DFT results

compound, system, functional, remark, surface-normal component of the infrared intensity per cell [km/mol]
"hydroxylated α-cristobalite SiO2(101) (single silanols, 4.9 OH/nm²)", "band of the O-H stretch of OH bonded to Al (2 modes per cell) at the reacting site before the step Al-O-H* + Hf(NMe2)4 → Al-O-Hf(NMe2)3* + HNMe2 (earlier: AlMe3 monomer binds at O-H and loses Me as CH4, then H2O replaces the grafted group's Me with OH, releasing CH4 (twice)), cell covering 1.6 square nanometres", PBEsol, not checked against measurements, 54
bare Al(111), "band of the antisymmetric C-H stretch of CH3 bonded to N (4 modes per cell) at the reacting site after the step SiMe3* → SiMe2* + Me* (earlier: SiMe3(NMe2) dissociates at its bond to NMe2), 1.1 nm² cell", rev-vdW-DF2, not checked against measurements; the product may have lower forms, 16
clean Si0.5Ge0.5(001) with the 2×1 reconstruction, "band of the umbrella of CH3 bonded to Si (one mode per cell) at the reacting site after the step SiH3CH3(g) → SiH2CH3* + H* (at the two atoms of one dimer (bare Si and bare Si)), cell covering 2.5 square nanometres", rev-vdW-DF2, not checked against measurements; the product may have lower forms, 0.5
hydroxylated alpha-Al2O3 (0001) carrying 15.3 × 10¹⁴ bridging OH/cm², "band of the antisymmetric deformation of CH3 bonded to Si (6 modes per cell) at the reacting site before the step O-SiMe3* + ZnEt2 → O-ZnEt* + SiMe3Et (earlier: SiMe3(NMe2) binds at O-H and loses NMe2 as HNMe2), cell covering 1.4 square nanometres", r²SCAN+rVV10, not checked against measurements, 9.8